Simulation summary

[PBEsol] Zr3CuAl3Ge2 [P-62m, No. 189], Ga replacing Ge (GaGe), 1 of 6 replaced: average DOS within approximately ±0.4 eV of the Fermi level = 0.391 states/eV per atom
[r2SCAN] monoclinic titanium monoxide (remark: doubtful: the average over energy may be far from the value at the Fermi level itself, and can even change the other way): average DOS within approximately ±0.4 eV of the Fermi level = 0.381 states/eV per atom
[PBEsol] Y4FeZn3 [P4/mmm, No. 123], Mg replacing Zn (MgZn) (14-fold site), 1 of 12 replaced: average DOS within approximately ±0.4 eV of the Fermi level = 1.025 states/eV per atom, spin polarization P close to the Fermi level = -26.46 %, highest spin moment of any atom = 1.694 μB
[r2SCAN] Co6NiSi7 [C2/m, No. 12], neutral interstitial B (B_i), cell size N_atoms = 28 (remark: doubtful: the cells may differ in a second way, such as a distortion that only some of them made, so their differences needn't come from the stated change): average DOS within approximately ±0.4 eV of the Fermi level = 0.320 states/eV per atom, total spin moment m_s of the cell = 0.001 μB, highest spin moment of any atom = 0.003 μB
[PBEsol] Y4RuIr2 [R-3m, No. 166], neutral Y-on-Ir antisite defect (YIr), cell size N_atoms = 28: average DOS within approximately ±0.4 eV of the Fermi level = 0.580 states/eV per atom
[r2SCAN] CoNi5Zn6 [Cmmm, No. 65]: average DOS within approximately ±0.4 eV of the Fermi level = 0.423 states/eV per atom
[r2SCAN] Hf4ZrCN4 [I4mm] (remark: doubtful): average DOS within approximately ±0.4 eV of the Fermi level = 0.253 states/eV per atom
[PBEsol] Ag3Cu [P4/nmm]: average DOS within approximately ±0.4 eV of the Fermi level = 0.288 states/eV per atom
[MS-PBEl] A15 V3Al: average DOS within approximately ±0.4 eV of the Fermi level = 1.446 states/eV per atom
[BEEF-vdW] Fe5Pt2Ni5 [C2/m]: average DOS within approximately ±0.4 eV of the Fermi level = 0.899 states/eV per atom, spin polarization P close to the Fermi level = -50.04 %, highest spin moment of any atom = 2.757 μB
[vdW-DF3-opt1] ZrPt6Sn [P4/mmm, No. 123]: average DOS within approximately ±0.4 eV of the Fermi level = 0.318 states/eV per atom
[vdW-DF3-opt2] Zr4C3P [P63/mmc], neutral H interstitial, 48-atom cell: average DOS within approximately ±0.4 eV of the Fermi level = 0.221 states/eV per atom
[PBEsol] Ca5Pd2Ge [Fmmm], Cu substituting for Pd, 1 in 8: average DOS within approximately ±0.4 eV of the Fermi level = 0.551 states/eV per atom
[r2SCAN] LaPt3Cu2 [P6/mmm, No. 191], neutral Pt self-interstitial (Pt_i), cell size N_atoms = 36: average DOS within approximately ±0.4 eV of the Fermi level = 0.434 states/eV per atom
[PBEsol] FeGa [R-3m, No. 166]: average DOS within approximately ±0.4 eV of the Fermi level = 0.748 states/eV per atom, spin polarization P close to the Fermi level = -30.55 %, highest spin moment of any atom = 2.068 μB
[BEEF-vdW] Ba4SrGaAl5 [P-6m2], neutral Ba vacancy (14-fold site), 33-atom cell: average DOS within approximately ±0.4 eV of the Fermi level = 0.738 states/eV per atom
[r2SCAN] EuGaGe [P63/mmc], neutral Eu vacancy (site 1 of 2), 36-atom cell: average DOS within approximately ±0.4 eV of the Fermi level = 1.648 states/eV per atom, spin polarization P close to the Fermi level = 86.36 %, total spin moment m_s of the cell = 77.37 μB, highest spin moment of any atom = 6.887 μB
[OFR2] Hf3Zr3CoSb2 [P-62m, No. 189]: average DOS within approximately ±0.4 eV of the Fermi level = 0.814 states/eV per atom
[HISS] CoPt3 [I4/mmm, No. 139]: average DOS within approximately ±0.4 eV of the Fermi level = 0.509 states/eV per atom, spin polarization P close to the Fermi level = -44.96 %, highest spin moment of any atom = 2.481 μB; vs experiment: CoPt3 (Cu3Au type, Pm-3m): ordered moment 1.64 μB (for Co, atomically ordered)
[HSEsol] Zr2CoSi [Pmc21, No. 26], neutral vacant Zr site (VZr) (next to 4 Co and 3 Si), cell size N_atoms = 32: average DOS within approximately ±0.4 eV of the Fermi level = 0.589 states/eV per atom
[PBEsol] La6RhCo [R-3, No. 148], Ni replacing Rh (NiRh), 1 of 4 replaced: average DOS within approximately ±0.4 eV of the Fermi level = 1.228 states/eV per atom
[r²SCAN+rVV10] ScCo2ZnGe2 [P-3m1, No. 164], Mg replacing Zn (MgZn), 1 of 6 replaced: average DOS within approximately ±0.4 eV of the Fermi level = 0.610 states/eV per atom
[HSE06] Zr2Ti3Ni2 [C2/m, No. 12], Ag replacing Ni (AgNi), 1 of 8 replaced: average DOS within approximately ±0.4 eV of the Fermi level = 0.677 states/eV per atom
[PBEsol] Sr2Cu3ZnSn4 [P-4m2, No. 115]: average DOS within approximately ±0.4 eV of the Fermi level = 0.355 states/eV per atom
[HSE06] Cu3SbSe4 [Pmn21, No. 31], neutral vacant Sb site (VSb), cell size N_atoms = 32: average DOS within approximately ±0.4 eV of the Fermi level = 0.372 states/eV per atom
[r2SCAN] Pd5CuAs [P4/mmm], neutral Pd-on-Cu antisite, 28-atom cell: average DOS within approximately ±0.4 eV of the Fermi level = 0.567 states/eV per atom
[HSE06] Fe3Co4NiB4 [Amm2, No. 38], Pt replacing Fe (PtFe) (next to 4 B, 6 Co, 4 Fe and 1 Ni), 1 of 9 replaced (remark: doubtful: the run may have ended in a false, metastable or unconverged electronic or spin state): average DOS within approximately ±0.4 eV of the Fermi level = 0.260 states/eV per atom, spin polarization P close to the Fermi level = -15.89 %, total spin moment m_s of the cell = 41.77 μB, highest spin moment of any atom = 3.013 μB
[HSE06] PdTl2 [I4/mcm, No. 140], Pt replacing Pd (PtPd), 1 of 8 replaced: average DOS within approximately ±0.4 eV of the Fermi level = 0.345 states/eV per atom
[PBEsol] DyAgCu4 [F-43m, No. 216], Fe replacing Cu (FeCu), 1 of 16 replaced (remark: doubtful): average DOS within approximately ±0.4 eV of the Fermi level = 1.265 states/eV per atom, total spin moment m_s of the cell = 21.42 μB
[LDA] MgCoNi2N [P4/mmm, No. 123]: average DOS within approximately ±0.4 eV of the Fermi level = 0.738 states/eV per atom, spin polarization P close to the Fermi level = -15.03 %, highest spin moment of any atom = 0.934 μB
[r2SCAN] MnAgIn2Te4 [I-42m], Ge substituting for In, 1 in 8: average DOS within approximately ±0.4 eV of the Fermi level = 0.271 states/eV per atom, spin polarization P close to the Fermi level = -54.30 %, total spin moment m_s of the cell = 17.53 μB, highest spin moment of any atom = 4.153 μB
[r2SCAN] MnRh5Se8 [I-4m2, No. 119] (remark: doubtful): average DOS within approximately ±0.4 eV of the Fermi level = 0.357 states/eV per atom, spin polarization P close to the Fermi level = 12.98 %, highest spin moment of any atom = 4.095 μB